rev-vdW-DF2 gives the elementary step IrF6* + H* → IrF5* + HF* on Ir(111) (remark: the saddle is only one stage's, and another may be higher; DFT didn't follow the whole path) a length of the breaking Ir-F bond in the transition state of 2.13 Å, a length of the forming F-H bond in the transition state of 1.30 Å, a magnitude of the TS imaginary frequency with the slab atoms held fixed of 833 1/cm, a Bader charge on the adsorbate in the transition state (net) of -1.05 e and a ZPE(TS) − ZPE(reactant state) of -0.08 eV.